Simulation summary

1. Heusler Rh2MnGe (space group Fm-3m), (110) surface: PET-MAD MLIP transition-state energy for CH4 dissociation on MLIP-relaxed structures 0.08 eV, ΔE_ads of undissociated CH4 (relaxed and computed with an ML potential) -0.30 eV, MLIP energy of adjacent coadsorbed CH4 fragments (MLIP-relaxed structures) -0.47 eV